Calculated properties

Task: estimate the DFT-r2SCAN result for Ta2WRu(211) (space group Fm-3m).
Answer: surface energy σ 3.33 J/m^2

Task: estimate the DFT-r2SCAN result for Ti4Sn5O18(01-11) (space group P321).
Answer: surface energy σ 1.31 J/m^2